According to DFT (r2SCAN), Os₂BaO₆ (I4₁22) has an average volume per atom of 14.2 Å^3/atom.